DFT results

Co(CO)3⁺ + NO + 2e⁻ channel in electron ionization of gas-phase Co(CO)3(NO) by PBE0-D3(BJ)//ωB97X-D3(BJ) (remark: not checked against measurements) => thermochemical threshold at 0 K 9.04 eV
the reaction Ru(dmpd)2* → Ru(dmpd)* + dmpd* on Ru(0001), dmpd: 2,4-dimethylpentadienyl by harmonic transition-state theory on RPBE//rev-vdW-DF2 (remark: the saddle is mainly another motion than the bond's breaking; further bonds break past the saddle) => log10 of the reverse rate constant in s⁻¹ at 300 °C, per site at unit coverages -14.7, log₁₀ of the surface reaction probability per collision from the gas phase at 300 °C -21.4
wurtzite AlN with Nd on 4.17% of the cation sites, stress-free, one quasi-random Al46Nd2N48 cell by HSE06 => low-frequency dielectric constant for E ⊥ c, clamped cell 8.28, static dielectric constant parallel to c at constant strain, ε∥^S 9.83
wurtzite GaN (P63mc), F on N's site, neutral, F relaxed off the site, like an interstitial beside a vacancy by HSE06 (remark: rough, as an atom is too loosely held to be harmonic) => longitudinal spring constant between fluorine and its nearest gallium atom among the neighbors of its relaxed and initial positions 6.2 eV/Å², k_stretch(F–Ga) for the 2nd nearest Ga neighbouring F or its starting site 3.6 eV/Å², F–Ga stretching force constant for the 3rd nearest Ga among the neighbors of F and of its initial site 1.4 eV/Å², longitudinal spring constant between fluorine and its nearest nitrogen atom among the neighbors of its relaxed and initial positions 4.2 eV/Å², k_stretch(F–N) for the 2nd nearest N neighbouring F or its starting site 3.8 eV/Å², k_stretch(F–Ga) for the 4th closest Ga to F among those adjacent to it or to its initial site 1.1 eV/Å²
amorphous In-Ga-Zn-O (In:Ga:Zn = 4:1:1), O atom (neighbours In at 2.11 Å (which has 5 O), In at 2.12 Å (5 O), In at 2.13 Å (6 O), Zn at 2.15 Å (4 O); 2.58 Å from the defect) at an O vacancy holding one H (charge +1; as H on metal; the missing O was bonded to 3 In and 1 Zn; nearest metals Zn at 1.9 Å, In at 2.1 Å, In at 2.2 Å, In at 2.4 Å and In at 3.6 Å) by r2SCAN (remark: not checked against measurements; a learned potential made the glass; without the cell's charged background, about 0.2 eV higher per unit of positive charge; with the core hole its sign may differ) => initial-state O 1s core-level binding energy shift relative to the O average in the defect-free film 0.61 eV, initial-state O 1s core-level shift (CLS) from the same atom's binding energy in the pristine structure 0.43 eV
freestanding Hf0.5Zr0.5O2 membrane with (101) faces and 8 cation layers, derived from the polar oIII polymorph (Pca2_1), spontaneous polarization along c, Hf/Zr/Hf/Zr plane sequence, 1 H2O/37 Å² adsorbed on each face, 1 H⁺/37 Å² shifted from the + face to the − face by r²SCAN+rVV10 (remark: not checked against measurements) => surface formation energy (mean of both faces, relative to the crystal and free H2O at 0 K) 1.05 J m-2, energy above the monoclinic bulk (space group P21/c), with H2O referenced to the free molecule at 0 K 341.4 meV per cation, total energy of the corresponding bulk phase relative to the bulk m-phase (P21/c) 38.7 meV per cation, H2O adsorption energy per cell relative to the bare film (negative = favorable) -5.296 eV
β-Si3N4(0001) terminated with 6.0 NH2 and 6.0 NH groups per nm², reaction N-H* + SiH2(NHtBu)2 → N-SiH(NHtBu)2* + H2 (first ligand exchange), simulation cell of area 1.50 nm² by transition-state theory on rev-vdW-DF2//r²SCAN+rVV10 (remark: r2SCAN+rVV10 missed its lab check on barriers; a higher saddle may lie on the way) => log10(kf/s⁻¹) at 100 °C starting from the adsorbed pre-reaction complex -4.3, log10(kf/s⁻¹) at 200 °C starting from the adsorbed pre-reaction complex -0.9, log10(kf/s⁻¹) at 300 °C starting from the adsorbed pre-reaction complex 1.4, log10(kf/s⁻¹) at 400 °C starting from the adsorbed pre-reaction complex 3.0
TiN(111) slab capped by a complete O plane in place of the next N plane, with one O–H bond per three capping O atoms, B atom (bonded to 3 Cl, and to O of the surface) of intact adsorbed BCl3, areal coverage of 1.08 per square nanometer by r²SCAN ΔSCF on r²SCAN+rVV10 geometries (remark: not checked against measurements; an idealized termination) => ΔEB(B 1s) relative to B bound to 3 Cl in BCl3(g), with the adsorbate-free work function φ added to the Fermi-referenced EB -3.43 eV, initial-state contribution to ΔCEBE(B 1s) w.r.t. B bonded to 3 Cl in an isolated BCl3 molecule, with the work function φ of the adsorbate-free slab added -1.41 eV, core-hole screening part of ΔEB(B 1s) relative to B coordinated by 3 Cl in BCl3(g), with the adsorbate-free work function Φ added -2.02 eV
gas-phase reaction SnH2F2 → SnH2F + F by a collision-limit estimate on r²SCAN-D4//PBE0-D3(BJ) (remark: not checked against measurements) => maximum possible log10 k∞ at 200 °C, k∞ in s⁻¹ -36.5, maximum possible log10 k∞ at 300 °C, k∞ in s⁻¹ -27.1, maximum possible log10 k∞ at 400 °C, k∞ in s⁻¹ -20.5
beta-WB by r²SCAN+SOC + Boltzmann transport (remark: the same calculation in r2SCAN missed its lab check) => a-axis electron mean free path at 295 K, ρλ/ρph 5.00 nm, electron mean free path λ along b at 295 K, from the ρλ product and the phonon-limited resistivity 5.80 nm, EMFP at 295 K, ∥ c (ρλ product / phonon-limited resistivity) 4.68 nm, a-axis electron mean free path at 295 K (current-weighted average) 5.55 nm, λe along b (current-weighted, T = 295 K) 6.52 nm, current-weighted electron mean free path along the c axis at 295 K 5.51 nm
amorphous InGaZnO4 with 6.9 OH per nm², surface In atom (bonded to 4 O, and to Cl of the adsorbate; 1.3 Å below the adsorbate-free surface's top heavy atom) beside intact adsorbed TiCl4, coverage 0.86 per nm² by r²SCAN+rVV10 (remark: one small patch, and a learned potential made the glass; the surface is metastable, as it has a lower form; a bond of the surface opens) => min. In-O bond distance 2.02 angstrom, distance from In to its farthest bonded O neighbor 2.19 angstrom, r(In_surf–Cl_ads) 2.52 angstrom
a-In-Zn-O (cation ratio In:Zn = 1:1), random O atom, no defects by r²SCAN with half a core hole (remark: such values missed their lab check; a learned potential made the glass) => average K-edge X-ray absorption threshold of the 4 oxygen sites bound to 4 In, taken where the cross section reaches 0.25 Mb with 1 eV broadening and calibration against the measured peak of ZnO 531.09 eV, average O K-edge NEXAFS onset energy (4 sites each bonded to 1 In and 3 Zn, 0.25 Mb cross-section criterion, 1 eV broadening, aligned using the experimental ZnO peak) 531.90 eV, O K-edge NEXAFS centroid position (528 to 548 eV, broadened by 1 eV, energy axis calibrated on the experimental ZnO peak, mean of 32 absorbing sites) 538.44 eV, centroid energy Ec of the O K-edge X-ray absorption spectrum (integration window 528–548 eV, 1 eV broadening, measured ZnO peak as energy calibrant, smallest value for 32 sites) 537.55 eV, O K-edge absorption centroid (528–548 eV, 1 eV broadening, calibrated to the measured ZnO peak, maximum over 32 sites) 538.90 eV, 1σ spread of the O K-edge absorption centroid over 32 sites 0.33 eV